First-principles data

compound  system  method  remark  a$_{iso}$(²⁷Al) [MHz]  axial part b of the aluminum-27 hyperfine interaction (A∥ = A$_{iso}$ + 2b) [MHz]
aluminum nitride  calcium–titanium defect pair (CaAl–TiAl), charge -1, spin 1/2, about Cs symmetry, nucleus: Al with 4 N at 1.84 to 1.90 Å, 3.16 Å from the atom with the most spin, mean of 2 alike  HSE06  the isotropic part lacks core polarization  9.44  0.97
sapphire (alumina)  carbon–fluorine defect pair (CO–FO), charge +1, spin 1, about C1 symmetry, nucleus: Al with 4 O at 1.80 to 1.91 Å, 1 F at 1.97 Å and 1 C at 2.09 Å, 2.09 Å from the atom with the most spin  PBEsol on HSE06 geometries  the ground state is unsure; the isotropic part lacks core polarization  46.4  6.77